HSE06 run on O-vacancy defect close to the Al2O3-on-InP(001) interface (InP termination: In), 0.1 Å into the amorphous Al2O3 from interface 1, the upper cation-terminated (001) face of InP against Al2O3 (remark: one site in one model; one charge is only metastable; includes a wider rearrangement of the stack; this method missed its lab check) finished: thermodynamic charge transition level ε(0/-1) referenced to the InP valence band maximum = 1.80 eV, thermodynamic charge transition level ε(-1/-2) referenced to the InP valence band maximum = 2.15 eV
rev-vdW-DF2 run on solid Hf(hmds)2(NMe2)Cl, molecular crystal, space group P21/c, 8 formula units per primitive cell, hypothetical packing copied from the Zr analogue finished: mean bond length ⟨d(Hf–Cl)⟩ = 2.404 angstrom, mean bond length ⟨d(Hf–N)⟩ = 2.040 angstrom, shortest intermolecular d(H···H) = 2.14 angstrom, closest intermolecular Cl···H contact = 2.81 angstrom, shortest intermolecular d(C···C) = 3.40 angstrom
LAK ΔSCF on r2SCAN geometries run on amorphous indium gallium zinc oxide with an atomic ratio of In:Ga:Zn = 2:3:1, In atom (neighbours O at 2.13, 2.16, 2.18, 2.19, 2.26 and 2.26 Å; nearest metal Zn at 2.86 Å; 2.67 Å from the defect) at interstitial H (charge +1; as a hydroxyl; nearest metals Ga at 2.6 Å, Zn at 2.6 Å, In at 2.7 Å, In at 2.7 Å and In at 2.7 Å) (remark: not checked against measurements; a learned potential made the glass; the structure isn't a minimum in HSE06; includes a lasting rearrangement of the glass; without the cell's charged background, about 0.2 eV higher per unit of positive charge) finished: indium 3d core-level binding energy minus its mean value in the film without defects = 0.04 eV
rev-vdW-DF2 run on the reaction CH3* → CH2* + H* on Al/Sc-terminated Al3Sc(111) precovered with 8.6 CH3 per nm², 1.16 nm² cell finished: C–H distance in the transition state, breaking bond = 1.74 angstrom, magnitude of the imaginary frequency at the transition state in the rigid-slab approximation = 1126 1/cm, net adsorbate charge at the transition state from Bader analysis = -1.42 e, ZPE correction to the forward barrier = -0.18 eV
HSE06 run on wurtzite GaN, complex of cadmium replacing gallium and germanium replacing gallium (CdGa–GeGa), charge +1, spin 1/2, about C1 symmetry, nucleus: Ga with 4 N at 1.93 to 1.95 Å, 1.95 Å from the atom with the most spin, the higher in isotropic coupling's size of 2 such finished: C_Q(⁶⁹Ga) = 14.2 MHz, asymmetry parameter η = 0.27, atomic spin population (Voronoi partitioning) = -0.007 electrons, site-projected net spin of s character (PAW sphere) = -0.005 electrons, l = 1 component of the spin population in the atom's PAW sphere = -0.009 electrons, d-orbital spin population in the atom's PAW sphere = 0.007 electrons
r2SCAN run on rhombohedral LaAlO3 (space group R-3c, no. 167), vanadium replacing aluminum, lowest-energy structure taken separately for each charge (remark: rough, as the host's stress is far from linear; the supercell may bias an open shell's anisotropy; not checked against measurements) finished: lowest eigenvalue of the elastic dipole tensor in charge state 0 (positive for lattice expansion) = 6.0 eV, intermediate principal elastic dipole component, charge 0 (sign convention: positive = expansive) = 7.6 eV, largest principal value of the elastic dipole tensor in charge state 0 (positive for lattice expansion) = 9.5 eV
harmonic transition-state theory on rev-vdW-DF2 run on the reaction SiH3CH3* → SiH2CH3* + H* on Si-terminated CoSi2(111) precovered with 1.3 iPr-amd per nm², 1.49 nm² cell, iPr-amd: N,N'-diisopropylacetamidinate (remark: this method missed its lab check on clean surfaces' barriers) finished: 200 °C forward rate constant, log10(k/s⁻¹) = 4.0, 300 °C forward rate constant, log10(k/s⁻¹) = 5.2, 400 °C forward rate constant, log10(k/s⁻¹) = 6.1, log10 of the reverse rate constant in s⁻¹ at 300 °C, per site at unit coverages = 0.7, log10 of the reactive sticking coefficient at 300 °C, neglecting site blocking by the layer = -7.3
r2SCAN run on amorphous indium gallium zinc oxide with an atomic ratio of In:Ga:Zn = 4:1:1, O atom (bonded to 2 In and 1 Ga at 1.84 to 2.17 Å) (the lower in coupling of 2 such), quenched, defect-free, sample ID 6 (remark: such values missed their lab check; a learned potential made the glass) finished: ¹⁷O NMR quadrupolar coupling parameter C_Q = 4.84 MHz, electric field gradient asymmetry parameter = 0.64
HSE06 on r2SCAN+rVV10 geometries run on wurtzite GaN with Ca on 8.33% of the cation sites and Nb on 4.17% of the cation sites, stress-free, one quasi-random Ga42Ca4Nb2N48 cell, uniform polarization reversal through the layered hexagonal structure (remark: not checked against measurements) finished: polarization switching barrier = 378.4 meV per formula unit
r2SCAN+rVV10//rev-vdW-DF2 run on CH3C(C)NCCHN* → CH3C(C)NC* + HCN* on the Al/Co-terminated CoAl(110) surface with 14.3 preadsorbed Al atoms/nm², lateral cell area: 0.91 nm² (remark: the same calculation in rev-vdW-DF2 missed its lab check on clean surfaces' barriers; the barrier may be too high, as the path starts above the reactants' lowest state; the surface itself rearranges; the barrier may be too low, as DFT didn't follow the whole path; the slab's lower magnetic state isn't used) finished: reverse activation energy relative to the separately adsorbed products = 0.77 eV, E_TS(covered) − E_TS(clean), both relative to the gas phase = 0.82 eV
HISS + one-dimensional multiphonon theory with HSE06 coupling run on zinc blende GaP, chlorine replacing phosphorus (ClP), total magnetization (μB): 1 for q = +1, 0 for q = 0 (remark: one charge is never the lowest (negative U); one vibration describes it poorly; from an extrapolated curve; such values missed their lab check badly, and real capture can be far faster) finished: direct MPE hole capture cross section at room temperature (initial charge 0) = 5.2e-15 cm²
r2SCAN run on V_O defect in the vicinity of the interface between a-Al2O3 and the (11-20) surface of ZnO, 2.1 Å into the amorphous Al2O3 from interface 1, total charge +2, reaction: H in the O vacancy + H on a nearby anion → the vacancy + H2 (remark: one path at one site in one model; only one step of a longer route, starting from an intermediate; the reactants have a lower arrangement; not checked against measurements) finished: activation barrier in the forward direction = 0.10 eV, reaction energy = -0.30 eV
r2SCAN run on amorphous indium gallium zinc oxide with an atomic ratio of In:Ga:Zn = 1:2:1, O atom (bonded to 1 In, 2 Ga and 1 Zn; 3.22 Å from the defect) at an O vacancy holding two H (charge 0; as two H on metals; the missing O was bonded to 2 Ga and 1 Zn; nearest metals Ga at 1.7 Å, Zn at 2.6 Å, Ga at 2.6 Å, Ga at 3.1 Å and Ga at 3.1 Å) (remark: not checked against measurements; a learned potential made the glass; includes a lasting rearrangement of the glass; with the core hole its sign may differ) finished: initial-state ΔBE(O 1s) vs. the O mean in the defect-free film = 0.28 eV, initial-state O 1s core-level binding energy shift relative to the same atom in the defect-free structure = 0.07 eV
HSE06 run on wurtzite ZnO (space group P63mc, no. 186), complex of indium replacing zinc and lithium replacing zinc (InZn–LiZn), lowest-energy structure taken separately for each charge (remark: not checked against measurements) finished: ΔE^f (q = 0, hydrostatic, ΔV/V_0 = -1.5%) = 43 meV, ΔE^f (q = 0, hydrostatic, ΔV/V_0 = +1.5%) = -49 meV, strain-induced shift in formation energy under -2% in-plane biaxial strain on (001), charge state q = 0 = 98 meV, strain-induced shift in formation energy under +2% in-plane biaxial strain on (001), charge state q = 0 = -143 meV, strain-induced shift in formation energy for the lowest-energy defect orientation, uniaxial stress along [100], -1% strain, q = 0 = 14 meV, strain-induced shift in formation energy for the lowest-energy defect orientation, uniaxial stress along [100], +1% strain, q = 0 = -19 meV
PBE0-D3(BJ)/SMD//B3LYP-D4 run on aqueous Ge–Ge bond scission in the Ge model cluster Ge(GeH3)(OH)2–GeH3 by HF, 1 extra explicit H2O, etchant concentration 1 mol/L, direct, adduct-free (remark: this method missed its lab check; the change with temperature is unreliable; ωB97M-V's barriers for Ge and SiGe are far above those from measured etch rates) finished: log10(k_Eyring/s⁻¹) per bond at 80 °C with 1 mol/L etchant = -14.7
HSE06-D3(BJ)//r2SCAN+rVV10 with a CCSD(T) cluster correction run on Si(111) surface with each topmost Si atom capped by a single CH3, etch step (*Si)3Si(CH3) + HCl(g) → (*Si)3SiCl + CH4(g) (HCl replacing CH3), 1.15 nm² slab model (remark: r2SCAN+rVV10 missed its lab check on barriers; a lower path may exist) finished: forward barrier from the adsorbed state = 2.35 eV, transition-state energy minus the sum of the isolated reactant energies = 2.22 eV, backward barrier from the surface-bound products = 3.58 eV, ΔE_overall (maximum of later-state minus earlier-state energy, incl. desorption) = 2.35 eV